Simulation summary

Pt3Au6ZnHg2 [Cmm2] by r2SCAN (remark: without LO-TO splitting) → highest Γ-point phonon frequency 164 cm^-1
LaYCuGe [Amm2] by PET-MAD-S 1.6 (machine-learned potential) (remark: without LO-TO splitting) → highest Γ-point phonon frequency 177 cm^-1